Calculated properties

- SbB2O4F [P32]: r2SCAN average electron effective mass 2.70 m0
- BaAlIO6 [P312]: r2SCAN average electron effective mass 0.68 m0
- BiZnVO5 [P21/c]: r2SCAN average electron effective mass 5.40 m0
- Mn2O3F [Amm2]: r2SCAN+U average electron effective mass 1.20 m0
- RbKNpBr6 [P-31c]: r2SCAN+rVV10 average electron effective mass 45.00 m0
- Na10CaSi12 [I-43m]: r2SCAN average electron effective mass 0.64 m0
- LuYO3 [C2]: r2SCAN average electron effective mass 0.51 m0
- Mg2TiTa2N6 [C2/m]: r2SCAN average electron effective mass 0.55 m0
- Cs3Ba2US6 [C2/m]: r2SCAN+rVV10 average electron effective mass 5.80 m0
- Ba3MgMo2O9 [C2]: r2SCAN+U average electron effective mass 1.80 m0
- gamma-GaSe [R3m]: r2SCAN+rVV10 average electron effective mass 0.26 m0; vs measured: GaSe (phase not stated): electron mass = 1.6 m_e (along c, indirect-gap conduction band minimum)
- Mg3(SO4)2(OH)2 [P43212]: r2SCAN average electron effective mass 0.51 m0